DFT results

HSE06//r2SCAN+rVV10 run on initially bare Ge(100), with buckled dimers (p(2×2)), after adsorbing 3.1 O per nm², reaction O(g) → O(surface), 1.28 nm² cell (remark: r2SCAN+rVV10 missed its lab check on metals; a rebuilt layer, which a real surface needn't reach) finished: mean energy of reaction for building up this coverage from zero = -5.15 eV
rev-vdW-DF2//r2SCAN+rVV10 run on H-passivated Si(110) (one H per top Si atom) in which 0.8 H/nm² have been swapped for Cl, reaction H(surface) + 1/2 Cl2(g) → Cl(surface) + 1/2 H2(g), 1.25 nm² cell (remark: r2SCAN+rVV10 missed its lab check on metals) finished: mean energy of reaction for building up this coverage from zero = -1.70 eV
HSE06//r2SCAN+rVV10 run on bixbyite-type In2O3(111) prefluorinated with 3.4 F/nm² in bridge sites, after uptake of 0.6 HF/nm², reaction HF(g) → HF(surface, split or whole), 1.78 nm² cell (remark: not checked against measurements) finished: mean energy of reaction for building up this coverage from zero = -0.99 eV
r2SCAN+rVV10 run on nickel (100) surface, bare before adsorption, with 1.0 × 10¹⁴ S atoms/cm² adsorbed, reaction H2S(g) → S(surface) + H2(g), 0.96 nm² cell (remark: this method missed its lab check) finished: mean energy of reaction for building up this coverage from zero = -2.95 eV
RPBE//r2SCAN+rVV10 run on initially bare β-Si3N4(10-10), after replacing 1.5 N per nm² by 3 Cl each, reaction N(surface) + 3 HCl(g) → 3 Cl(surface) + NH3(g), 1.32 nm² cell (remark: not checked against measurements; a rebuilt layer, which a real surface needn't reach) finished: mean energy of reaction for building up this coverage from zero = -4.65 eV, coverage-averaged reaction energy, 0.8 nm⁻² → this coverage = -2.24 eV
r2SCAN+rVV10 run on reconstructed bare β-Ga2O3(010) after substitution of Cl for O (0.7 O sites per nm², 2 Cl per site), reaction O(surface) + 2 HCl(g) → 2 Cl(surface) + H2O(g), 1.37 nm² cell (remark: not checked against measurements; a rebuilt layer, which a real surface needn't reach) finished: mean energy of reaction for building up this coverage from zero = -3.03 eV
r2SCAN+rVV10 run on initially clean RuAl(110) after adsorption of 4.0 H atoms per nm², reaction H(g) → H(surface), 1.00 nm² cell (remark: this method missed its lab check; r2SCAN+rVV10's magnetism here may be an artefact) finished: mean energy of reaction for building up this coverage from zero = -3.15 eV
RPA@PBEsol//r2SCAN+rVV10 run on initially bare Si0.5Ge0.5(100), with buckled dimers (p(2×2)), after adsorbing 4.9 HF per nm², reaction HF(g) → HF(surface, split or whole), 1.23 nm² cell (remark: r2SCAN+rVV10 missed its lab check on metals; a rebuilt layer, which a real surface needn't reach; one random arrangement of the alloy) finished: mean energy of reaction for building up this coverage from zero = -2.21 eV
r2SCAN+rVV10 run on tungsten (110) surface, bare before adsorption, with 28.3 × 10¹⁴ H atoms/cm² adsorbed, reaction H(g) → H(surface), 0.85 nm² cell (remark: this method missed its lab check) finished: mean energy of reaction for building up this coverage from zero = -2.75 eV
RPBE//r2SCAN+rVV10 run on 4H-SiC(0001), with one H on each top Si atom, after adsorbing 3.1 HF per nm², reaction HF(g) → HF(surface, split or whole), 0.98 nm² cell (remark: r2SCAN+rVV10 missed its lab check on metals; a rebuilt layer, which a real surface needn't reach; on the hexagonally stacked one of this polytype's two terraces) finished: mean energy of reaction for building up this coverage from zero = -0.68 eV, coverage-averaged reaction energy, 2.0 nm⁻² → this coverage = -0.88 eV
rev-vdW-DF2//r2SCAN+rVV10 run on initially bare Mo(100), after adsorbing 20.2 Cl per nm², reaction Cl(g) → Cl(surface), 0.79 nm² cell (remark: r2SCAN+rVV10 missed its lab check; a rebuilt layer, which a real surface needn't reach; its electronic state is in doubt; r2SCAN+rVV10's magnetism here may be an artefact) finished: mean energy of reaction for building up this coverage from zero = -3.21 eV
r2SCAN+rVV10 run on initially bare Pt(110), after adsorbing 9.2 Cl per nm², reaction 1/2 Cl2(g) → Cl(surface), 0.87 nm² cell (remark: this method missed its lab check; its electronic state is in doubt; r2SCAN+rVV10's magnetism here may be an artefact) finished: mean energy of reaction for building up this coverage from zero = -1.73 eV, coverage-averaged reaction energy, 6.9 nm⁻² → this coverage = -1.15 eV
HSE06//r2SCAN+rVV10 run on surface of amorphous Al2O3, initially clean, on which O atoms at an areal density of 2.7 nm⁻² have each been replaced with 2 F, reaction O(surface) + 2 HF(g) → 2 F(surface) + H2O(g), 1.11 nm² cell (remark: not checked against measurements; a rebuilt layer, which a real surface needn't reach; one patch of a glass that a learned potential made; the slab may be too thin) finished: mean energy of reaction for building up this coverage from zero = -2.31 eV, coverage-averaged reaction energy, 0.9 nm⁻² → this coverage = -2.01 eV
rev-vdW-DF2//r2SCAN+rVV10 run on HF-exposed hydroxylated m-ZrO2(-111) (starting surface 4.5 bridging OH/nm², HF uptake 3.0 per nm²), reaction HF(g) → HF(surface, split or whole), 1.33 nm² cell (remark: not checked against measurements; a rebuilt layer, which a real surface needn't reach) finished: mean energy of reaction for building up this coverage from zero = -1.63 eV, coverage-averaged reaction energy, 1.5 nm⁻² → this coverage = -1.62 eV
RPBE//r2SCAN+rVV10 run on monolayer MoS2 with 11.5 S per nm² replaced by O, reaction S(surface) + 1/2 O2(g) → O(surface) + 1/2 S2(g), 1.40 nm² cell (remark: not checked against measurements) finished: mean energy of reaction for building up this coverage from zero = -0.42 eV
r2SCAN+rVV10 run on RuO2(110) from a bare start, with 0.9 O per nm² substituted, each by 2 Cl, reaction O(surface) + Cl2(g) → 2 Cl(surface) + 1/2 O2(g), 1.18 nm² cell (remark: not checked against measurements) finished: mean energy of reaction for building up this coverage from zero = -1.84 eV
rev-vdW-DF2//r2SCAN+rVV10 run on initially clean AlN(10-10) after adsorption of 2.2 H atoms per nm², reaction 1/2 H2(g) → H(surface), 0.93 nm² cell (remark: not checked against measurements) finished: mean energy of reaction for building up this coverage from zero = -0.77 eV
rev-vdW-DF2//r2SCAN+rVV10 run on ruthenium (0001) surface, bare before adsorption, with 4.0 × 10¹⁴ S atoms/cm² adsorbed, reaction S(g) → S(surface), 0.76 nm² cell (remark: r2SCAN+rVV10 missed its lab check) finished: mean energy of reaction for building up this coverage from zero = -5.91 eV
r2SCAN+rVV10 run on low-quartz SiO2(0001), initially bare with surface Si-O-Si linkages, after 7.0 O per square nanometer are each substituted with 2 Cl, reaction O(surface) + 2 HCl(g) → 2 Cl(surface) + H2O(g), 1.44 nm² cell (remark: not checked against measurements; a rebuilt layer, which a real surface needn't reach) finished: mean energy of reaction for building up this coverage from zero = 0.13 eV, coverage-averaged reaction energy, 4.9 nm⁻² → this coverage = 0.61 eV
HSE06//r2SCAN+rVV10 run on hydroxylated m-HfO2 (-111) surface, terminal OH density 2.3 nm⁻² and bridging OH density 2.3 nm⁻², following replacement of 3.1 OH nm⁻² by Cl, reaction OH(surface) + HCl(g) → Cl(surface) + H2O(g), 1.31 nm² cell (remark: not checked against measurements) finished: mean energy of reaction for building up this coverage from zero = -0.38 eV, coverage-averaged reaction energy, 1.5 nm⁻² → this coverage = -0.28 eV
RPBE//r2SCAN+rVV10 run on initially bare InP(110), after adsorbing 8.2 F per nm², reaction HF(g) → F(surface) + 1/2 H2(g), 1.47 nm² cell (remark: r2SCAN+rVV10 missed its lab check on metals; a rebuilt layer, which a real surface needn't reach) finished: mean energy of reaction for building up this coverage from zero = -0.38 eV
rev-vdW-DF2//r2SCAN+rVV10 run on copper (111) surface, bare before adsorption, with 6.1 × 10¹⁴ I atoms/cm² adsorbed, reaction HI(g) → I(surface) + 1/2 H2(g), 0.66 nm² cell (remark: r2SCAN+rVV10 missed its lab check) finished: mean energy of reaction for building up this coverage from zero = -1.72 eV
r2SCAN+rVV10 run on GaN(0001), with OH on three in four of the top Ga atoms and H2O on the rest, after replacing 8.6 OH per nm² by Cl, reaction OH(surface) + 1/2 Cl2(g) → Cl(surface) + 1/2 O2(g) + 1/2 H2(g), 1.05 nm² cell (remark: not checked against measurements; a rebuilt layer, which a real surface needn't reach; the polar slab has an unscreened field; the starting surface has a lower form) finished: mean energy of reaction for building up this coverage from zero = 1.26 eV
r2SCAN+rVV10 run on aluminum (110) surface, bare before adsorption, with 4.4 × 10¹⁴ F atoms/cm² adsorbed, reaction HF(g) → F(surface) + 1/2 H2(g), 0.90 nm² cell (remark: this method missed its lab check; a rebuilt layer, which a real surface needn't reach) finished: mean energy of reaction for building up this coverage from zero = -1.91 eV